{"formula": "Ba2Ag4Sn3Sb", "sg": "P-4m2", "xc": "DFT (r2SCAN)", "mean Bader basin volume (Ba) [Å³]": 28.1, "mean Bader basin volume (Ag) [Å³]": 24.3, "mean Bader basin volume (Sn) [Å³]": 28.7, "mean Bader basin volume (Sb) [Å³]": 31.1}
{"formula": "La2Rh3InAs4", "sg": "P-4m2, #115", "xc": "DFT (r2SCAN)", "absorption of a small sphere in water (400 to 700 nm) [μm²/μm³]": 15, "absorption of a small sphere in water (700 to 1350 nm) [μm²/μm³]": 6.7}
{"formula": "Ba3NiON2", "sg": "P4/mmm, #123", "xc": "DFT (r2SCAN)", "hole mass (in the ab plane) [m_e]": 12}
{"formula": "vanadium diarsenide", "sg": "C2/m, #12", "xc": "DFT (r2SCAN)", "elastic constant (C44) [GPa]": 129, "elastic constant (C55) [GPa]": 100, "elastic constant (C66) [GPa]": 91.7, "elastic constant (C15) [GPa]": 6.2, "elastic constant (C25) [GPa]": 16.8, "elastic constant (C35) [GPa]": -13.0}
{"formula": "MoNi6Pd", "sg": "P4/mmm, #123", "xc": "DFT (r2SCAN)", "plasma frequency [eV]": 2.33, "rms Fermi velocity [×10⁵ m/s]": 2.06, "resistivity times mean free path [×10⁻¹⁶ Ω m²]": 20.7, "lowest plasma frequency [eV]": 1.76, "highest plasma frequency [eV]": 2.57, "resistivity times mean free path along best axis [×10⁻¹⁶ Ω m²]": 17.9}
{"formula": "ordered Zr0.5Ti0.5O2", "sg": "C2/m, #12", "xc": "DFT (r2SCAN)", "elastic constant (C44) [GPa]": 29.8, "elastic constant (C55) [GPa]": 39.1, "elastic constant (C66) [GPa]": 40.4, "elastic constant (C15) [GPa]": 6.3, "elastic constant (C25) [GPa]": 0.0, "elastic constant (C35) [GPa]": 16.8}
{"formula": "AgZn2F6", "sg": "C2/m, #12", "xc": "DFT (r2SCAN)", "nearest neighbours (Zn–F) [Å]": 1.99, "nearest neighbours (Ag–F) [Å]": 2.09}
{"formula": "La5Co5Ga", "sg": "Cmcm, #63", "xc": "DFT (r2SCAN)", "electrons per atom (filled shells, La 5d)": 2.4, "band centre from the Fermi level (filled shells, La 5d) [eV]": -1.85, "electrons per atom (filled shells, La 4f)": 0.2, "band centre from the Fermi level (filled shells, La 4f) [eV]": -1.38, "electrons per atom (filled shells, Co 3d)": 7.8, "band centre from the Fermi level (filled shells, Co 3d) [eV]": -2.00}
{"formula": "AgCu2TeO6", "sg": "C2/c", "xc": "DFT (r2SCAN)", "nearest neighbours (Cu–O) [Å]": 1.91, "nearest neighbours (Te–O) [Å]": 1.93, "nearest neighbours (Ag–O) [Å]": 2.16}
{"formula": "YIrB", "sg": "P-6m2", "case": "193Ir Mössbauer spectrum", "xc": "DFT (r2SCAN)", "isomer shift against Ir metal (Ir) [mm/s]": 2.13}
{"formula": "zirconium molybdate", "sg": "P-3m1, #164", "xc": "hybrid DFT (HSE06)", "calculated least direct gap [eV]": 4.69, "calculated band gap with spin-orbit coupling [eV]": 4.58}
{"formula": "CaCu3Ga2Ta2O12", "sg": "Pn-3, #201", "xc": "r2SCAN+U", "net magnetic moment [μB per atom]": 0.00}
{"formula": "Ba3CuZn3", "sg": "C2/m, #12", "xc": "DFT (r2SCAN)", "states at the Fermi level per eV per atom of its element (Ba 5d)": 0.96, "states at the Fermi level per eV per atom of its element (Cu 3d)": 0.066, "states at the Fermi level per eV per atom of its element (Zn 3d)": 0.005}
{"formula": "NiMn2O6", "sg": "P-31m", "xc": "r2SCAN+U", "nearest neighbours (Mn–O) [Å]": 1.87, "nearest neighbours (Ni–O) [Å]": 2.02}
{"formula": "FeRuSi2", "sg": "Pmma", "xc": "DFT (r2SCAN)", "reflectance (450 nm) [%]": 45, "reflectance (550 nm) [%]": 44, "reflectance (633 nm) [%]": 43, "reflectance (650 nm) [%]": 43}
{"formula": "YAl2Sn2", "sg": "Cmcm, #63", "xc": "DFT (r2SCAN)", "electrons per atom (filled shells, Y 4d)": 2.4, "band centre from the Fermi level (filled shells, Y 4d) [eV]": -2.66, "electrons per atom (filled shells, Al 3p)": 2.0, "band centre from the Fermi level (filled shells, Al 3p) [eV]": -4.31, "electrons per atom (filled shells, Sn 5s)": 1.4, "band centre from the Fermi level (filled shells, Sn 5s) [eV]": -7.31}